{"compound": "Ti2TaO3", "space_group": "No. 189", "system": "(21-30) surface plane", "method": "DFT-r2SCAN", "surface energy σ [J/m2]": 1.4}
{"compound": "SrSnBi2", "space_group": "No. 123", "method": "r2SCAN+rVV10", "average volume per atom [Å^3/atom]": 31}